Computed values

When the (001) surface of Ti2Te3 in C2/m, monoclinic (17.3-Å-thick slab) is calculated with r2SCAN, the electron affinity is 4.40 eV. We ran HSE06+D3(BJ) on a sheet of Ge3AsP2 in C2/m (1 layer) and found that its electron affinity is 3.56 eV. When the (110) surface of Hg2SeTe in I-42d, tetragonal (9.0-Å-thick slab) is calculated with PBEsol, the electron affinity is 4.49 eV. We ran r2SCAN on the (100) surface of FrAuI2Cl in I4/mmm, tetragonal (12.2-Å-thick slab) and found that its electron affinity is 5.13 eV. We ran r2SCAN on the (10-11) surface of ilmenite-type NaMnCl3 (10.8-Å-thick slab) and found that its electron affinity is 2.68 eV. We ran PBEsol on the (100) surface of BaSiTe3 in P-1, triclinic (11.3-Å-thick slab) and found that its electron affinity is 3.42 eV. When the (110) surface of BaHfWN4 in P2_1/m, monoclinic (7.9-Å-thick slab) is calculated with HSE12, the electron affinity is 1.34 eV. When a sheet of Pt2Se3Te is calculated with HLE17, the electron affinity is 6.13 eV.